{"compound": "BaMg2Sb2", "space_group": "#139", "method": "r²SCAN", "formation energy [eV atom⁻¹]": -0.93}
{"compound": "Cs2TaCl6", "space_group": "#225", "method": "rev-vdW-DF2", "mass density [g/cm^3]": 4.11, "formation energy ΔEcp relative to the most competing phases [meV per atom]": -20, "Fermi-level density of states [per eV per atom]": 0.87}
{"compound": "Tl2SeO3", "space_group": "Cmc21", "method": "r²SCAN", "formation energy [eV atom⁻¹]": -0.88}
{"compound": "Rb2Mn3Te4", "space_group": "#72", "method": "PBE", "mass density [g/cm^3]": 4.68, "formation energy ΔEcp relative to the most competing phases [meV per atom]": -64, "cohesive energy Ec [eV atom⁻¹]": 3.12}
{"compound": "B19 MoPt", "method": "r²SCAN+D4", "magnetic moment per atom [Bohr magnetons per atom]": 0.00}
{"compound": "IrTeI", "space_group": "#62", "method": "HSE06", "calculated bandgap energy [eV]": 1.49}
{"compound": "CdMoO3(SeO3)", "space_group": "#4", "method": "r²SCAN+rVV10", "mass density [g/cm^3]": 5.24, "formation energy ΔEcp relative to the most competing phases [meV per atom]": 41, "cohesive energy Ec [eV atom⁻¹]": 4.55}
{"compound": "CsAlTi2O6", "space_group": "C2/c", "method": "r²SCAN+rVV10", "bulk modulus B [GPa]": 86}
{"compound": "hexagonal Laves phase ZrV2", "method": "PBE", "magnetic moment per atom [Bohr magnetons per atom]": 0.00}
{"compound": "LaCoNiSi2", "space_group": "I-4m2", "method": "r²SCAN", "elastic shear modulus [GPa]": 81, "elastic modulus [GPa]": 199}
{"compound": "MgIrBe", "space_group": "Pnma", "method": "PBE", "mass density [g/cm^3]": 9.06, "cohesive energy Ec [eV atom⁻¹]": 4.55, "Fermi-level density of states [per eV per atom]": 0.37}
{"compound": "elpasolite cesium sodium indium chloride", "method": "r²SCAN", "magnetic moment per atom [Bohr magnetons per atom]": 0.00}